{"formula": "Ca2Cu (101)", "sg": "Pnma, no. 62", "case": "outermost layer Ca, subsurface Ca and Ca", "xc": "r2SCAN+rVV10", "work function [eV]": 2.8}
{"formula": "MgGaF5", "sg": "C2221, no. 20", "case": "point defect Al_Mg, at the defect's most favorable μ limit", "xc": "r2SCAN with HSE06 band edges", "remark": "further charges may be stable", "formation energy with Fermi level at valence band top (charge +1) [eV]": -4.89, "formation energy with Fermi level at valence band top (charge 0) [eV]": 1.72, "formation energy with Fermi level at valence band top (charge -1) [eV]": 10.07}
{"formula": "CaNiH3BP2O10", "sg": "C2/c", "case": "(11-1) surface, ending in O over H (out of HO) and BO2, from the bulk band edges", "xc": "r2SCAN+U", "electron affinity [eV]": 2.2}
{"formula": "AgIn2AsSe2", "sg": "I-4m2", "case": "(001) surface, ending in half a plane of Ag over Se", "xc": "r2SCAN+rVV10", "tensile surface stress averaged over directions [N/m]": 0.2}
{"formula": "CaZn(CO3)2 (10-14)", "sg": "R-3, no. 148", "case": "outermost layer O, subsurface O and C", "xc": "r²SCAN", "outer atoms move out from slab middle (O) [Å]": -0.14}
{"formula": "BaSrTi2O6", "sg": "P4/mmm, no. 123", "case": "point defect V_Ti (q = 0), μ_Ti at the Ti-rich limit", "xc": "r²SCAN", "unrelaxed formation energy [eV]": 17.53, "change of net moment [μB]": 2}
{"formula": "La2Si3O9", "sg": "P63/m, no. 176", "xc": "r²SCAN", "calculated least direct gap [eV]": 5.02}
{"formula": "Rb2ZnH4", "sg": "Pnma, no. 62", "xc": "r2SCAN with HSE06 band edges", "p type limit above valence band [eV]": 2.93, "n type limit below conduction band [eV]": 0.56}
{"formula": "ordered Hf0.5Zr0.5O2", "sg": "P21, no. 4", "case": "point defect F_O, 2a (0.43, 0.14, 0.37), allowed μi giving the lowest defect ΔHf", "xc": "r2SCAN with HSE06 band edges", "formation energy with Fermi level at valence band top (charge +1) [eV]": -4.28, "formation energy with Fermi level at valence band top (charge 0) [eV]": 0.66, "formation energy with Fermi level at valence band top (charge -1) [eV]": 6.08}
{"formula": "As2Te2.222Se0.778", "sg": "C2/m, no. 12", "case": "random mixed crystal", "xc": "r2SCAN+rVV10", "formation energy [eV/atom]": 0.0}
{"formula": "Ag3PS4 (110)", "sg": "Pmn21, no. 31", "case": "outermost layer Ag, subsurface AgS2, from the bulk band edges", "xc": "HSE", "ionization potential [eV]": 5.9}
{"formula": "Mg3Nb6O11", "sg": "P-3m1, no. 164", "case": "point defect V_Mg, 1a (0, 0, 0), allowed μi giving the lowest defect ΔHf", "xc": "r2SCAN with HSE06 band edges", "remark": "further charges may be stable", "formation energy with Fermi level in mid gap [eV]": 1.41}
{"formula": "Zr5GaSn3 (10-10)", "sg": "P63/mcm, no. 193", "case": "outermost layer Sn, subsurface Zr", "xc": "r²SCAN", "surface energy [J/m2]": 1.4}
{"formula": "AsP5", "sg": "Cm, no. 8", "case": "point defect H_i", "xc": "r2SCAN+rVV10 with HSE06 band edges", "transition level above valence band (+1/-1) [eV]": 0.42, "transition level below conduction band (+1/-1) [eV]": 0.36}
{"formula": "La2Cu(SeO3)4", "sg": "P21/c", "case": "neutral Se vacancy, site 4e at 0.13 0.17 0.37, Se-rich", "xc": "r²SCAN", "unrelaxed formation energy [eV]": 7.99, "change of net moment [μB]": 0.0}
{"formula": "Al2GeSe", "sg": "I-42d, no. 122", "case": "point defect Ge_i", "xc": "r2SCAN with HSE06 band edges", "transition level above valence band (+2/+1) [eV]": 0.74, "transition level below conduction band (+2/+1) [eV]": 1.07, "transition level above valence band (+1/0) [eV]": 1.02, "transition level below conduction band (+1/0) [eV]": 0.79, "transition level above valence band (0/-2) [eV]": 1.66, "transition level below conduction band (0/-2) [eV]": 0.15}